compound, symmetry, system, functional, remark, ionization potential [eV]
SiGe, Pmma, "(001)-oriented surface, 22.0 Å slab, dangling bonds saturated with H", HSE06@PBE, -, 4.79
Ca₄SrS₅, R3̄m, "(112̄0)-oriented surface, slab thickness = 6.1 Å", PBEsol, -, 3.98
Sc2GaAlN4, P4/mmm, "(110) surface, 8.7 Å film", SCAN, -, 3.89
Sn₂Pb₃S₅, C2/m, "(010)-oriented surface, slab thickness = 8.4 Å", PBEsol, -, 4.57
rhombohedral BN, -, "two-dimensional (2D) nanosheet, layer count 3", rev-vdW-DF2, doubtful, 6.04
AlGaSb₂, R3m, "(112̄0)-oriented surface, slab thickness = 4.3 Å", PBEsol, -, 4.99
CoLiF₄, P2₁/c, "(010)-oriented surface, slab thickness = 9.6 Å", PBE, not the ground state, 7.95
Ga₂In₃P₃As₂, Imm2, "(010)-oriented surface, slab thickness = 6.1 Å", LDA, -, 5.12
ZrMgLi₂O₄, I4̄m2, "(100)-oriented surface, slab thickness = 6.3 Å", HSE06, -, 6.03
wurtzite InN, P63mc, "(11-20) surface, 7.1 Å film", PBE, -, 5.25
CdMgSe₂, R3m, "(112̄0)-oriented surface, slab thickness = 8.5 Å", HSE06, -, 6.63
Ga₂Al₂Te₂SeS, -, two-dimensional (2D) nanosheet, PBEsol, doubtful, 5.68